{"formula": "isolated Cu adatom on Co(0001) with 25% Pd in the top layer", "xc": "RPBE", "remark": "the added element's arrangement is assumed", "shortest interatomic distance to Co at the top of the lowest hopping barrier [Å]": 2.33, "zTS − z_top(clean) for the lowest-barrier hop [Å]": 1.81, "net Bader charge at the saddle point of the lowest-energy hopping path [e]": 0.08, "abs(ms) of the adatom from Hirshfeld partitioning, saddle point of the lowest-barrier hop [μB]": 0.04}